DFT results

Q: What does r2SCAN meta-GGA give for the (101̄0) surface of π-Mg₃FeAl₉Si₅ (terminated by Mg over Al)?
A: The directionally averaged tensile surface stress is 0.9 N/m.

Task: estimate the r2SCAN meta-GGA result for the (100) surface of HoMnSi in Pnma (ending in Si over Mn).
Answer: directionally averaged tensile surface stress 0.3 N/m

Task: estimate the r2SCAN meta-GGA result for the (10-1) surface of Ca2Mg2As3 in C2/m (ending in Mg over CaAs2).
Answer: directionally averaged tensile surface stress 0.8 N/m

Q: What does r2SCAN meta-GGA give for the (1 1 0) surface of Co₂MnGe in Fm3̄m (terminated by Co₂MnGe over Co₂MnGe)?
A: The directionally averaged tensile surface stress is 1.6 N/m.

Q: What does r2SCAN meta-GGA give for the (010) surface of La4As3O4 in Amm2 (ending in La4As3O4 over La4As3O4)?
A: The directionally averaged tensile surface stress is -1.0 N/m.

Task: estimate the r2SCAN meta-GGA result for the (1 0 0) surface of YPd₂In in Fm3̄m (terminated by half a plane of Pd over YIn).
Answer: directionally averaged tensile surface stress 0.9 N/m

Task: estimate the r2SCAN meta-GGA result for the (1 0 1) surface of Ir₃Si in I4/mcm (terminated by Ir over IrSi).
Answer: directionally averaged tensile surface stress 4.1 N/m

Task: estimate the r2SCAN meta-GGA result for the (103) surface of LaRh2Ge2 in I4/mmm (ending in Rh over Ge).
Answer: directionally averaged tensile surface stress -0.5 N/m

Q: What does r2SCAN meta-GGA give for the (1 1 0) surface of Sc₃Hf₂Si₄ in P4₁2₁2 (terminated by Sc₅Si₄ over 2 Si)?
A: The directionally averaged tensile surface stress is 1.0 N/m.

Task: estimate the r2SCAN+rVV10 result for the (1 0 0) surface of Ba₆TeSe₂S₃ in C2/m (terminated by Ba over BaSeS).
Answer: directionally averaged tensile surface stress 0.7 N/m

Task: estimate the r2SCAN meta-GGA result for the (20-1) surface of Ba2Ca2Ni3C5 in C2/m (ending in half a plane of NiC over Ba).
Answer: directionally averaged tensile surface stress 1.3 N/m

Task: estimate the r2SCAN meta-GGA result for the (0001) surface of Rb₃Er(PO₄)₂ in P3̄m1 (terminated by half a plane of Rb over O).
Answer: directionally averaged tensile surface stress 0.4 N/m

Task: estimate the r2SCAN meta-GGA result for the (112̄2) surface of NiAs-type FeSb (terminated by half a plane of Fe over Sb, Fe and Sb).
Answer: directionally averaged tensile surface stress 0.0 N/m

Task: estimate the r2SCAN meta-GGA result for the (1 0 0) surface of YPt₂Ge₂ in P4/nmm (terminated by YPt₂Ge₂ over YPt₂Ge₂).
Answer: directionally averaged tensile surface stress 2.4 N/m

Q: What does r2SCAN meta-GGA give for the (1 0 1̄) surface of Cr₄Al₁₁ in P1̄ (terminated by Al over Al and CrAl₃)?
A: The directionally averaged tensile surface stress is -0.1 N/m.

Q: What does r2SCAN meta-GGA give for the (101̄1) surface of EuGe2-type CaSi₂ (terminated by Si over Ca)?
A: The directionally averaged tensile surface stress is 1.4 N/m.

Task: estimate the r2SCAN+rVV10 result for the (0 1 0) surface of Ni(O₂)₂F₂ in Pca2₁ (terminated by half a plane of O over O, F, Ni, O, OF, OF, O, Ni, F, O, 2 O and O).
Answer: directionally averaged tensile surface stress 0.1 N/m

Q: What does r2SCAN meta-GGA give for the (0 1 0) surface of BaIrO₃ in C2/c (terminated by half a plane of Ba₂Ir₂ over O)?
A: The directionally averaged tensile surface stress is 0.1 N/m.

Q: What does r2SCAN meta-GGA give for the (110) surface of ScPd2Zn2 in C2/m (ending in half a plane of Sc over Zn)?
A: The directionally averaged tensile surface stress is 1.3 N/m.

Q: What does r2SCAN meta-GGA give for the (1 1 2) surface of CaGa₂Al₂ in I4/mmm (terminated by Ga over CaAl₂)?
A: The directionally averaged tensile surface stress is 1.8 N/m.

Task: estimate the r2SCAN meta-GGA result for the (0 0 1) surface of YIrSi₂ in Immm (terminated by YSi₂ over 2 Ir).
Answer: directionally averaged tensile surface stress 3.0 N/m

Task: estimate the r2SCAN meta-GGA result for the (0 1 0) surface of Zr₅Ga in Cmmm (terminated by 2 Zr over ZrGa).
Answer: directionally averaged tensile surface stress 2.5 N/m

Task: estimate the r2SCAN meta-GGA result for the (0001) surface of 6H-perovskite Ba₃NiIr₂O₉ (terminated by half a plane of Ni over BaO₃).
Answer: directionally averaged tensile surface stress -0.6 N/m

Q: What does r2SCAN meta-GGA give for the (1 1 0) surface of La₃Ga₂Sn₃ in Cmcm (terminated by Sn over La)?
A: The directionally averaged tensile surface stress is 0.0 N/m.

Q: What does r2SCAN meta-GGA give for the (0 1 0) surface of CsHg in P1̄ (terminated by Hg over Cs)?
A: The directionally averaged tensile surface stress is 0.1 N/m.

Task: estimate the r2SCAN meta-GGA result for the (112̄0) surface of Mg₂Pd₃Sn in P3̄m1 (terminated by Mg₂Pd₃Sn over Mg₂Pd₃Sn).
Answer: directionally averaged tensile surface stress 1.9 N/m

Task: estimate the r2SCAN meta-GGA result for the (110) surface of α-SnF2 in C2/c (ending in Sn over F and SnF3).
Answer: directionally averaged tensile surface stress 0.1 N/m

Task: estimate the r2SCAN meta-GGA result for the (1 0 2) surface of NiSi₃P₄ in I4̄2m (terminated by NiSi₃P₄ over NiSi₃P₄).
Answer: directionally averaged tensile surface stress 0.9 N/m

Task: estimate the r2SCAN+rVV10 result for the (101) surface of LaScSb in I4/mmm (ending in half a plane of Sc over La).
Answer: directionally averaged tensile surface stress 1.3 N/m

Q: What does r2SCAN meta-GGA give for the (100) surface of Y3Au in Pnma (ending in 2 Y over Au)?
A: The directionally averaged tensile surface stress is 0.9 N/m.

Q: What does r2SCAN+rVV10 give for the (0001) surface of TlNdTe₂ in R3̄m (terminated by half a plane of Tl over Te) (remark: 4f levels left out)?
A: The directionally averaged tensile surface stress is 0.2 N/m.

Task: estimate the r2SCAN meta-GGA result for the (0 4 1) surface of Ho₂ReB₆ in Pbam (terminated by B over 2 B).
Answer: directionally averaged tensile surface stress 2.3 N/m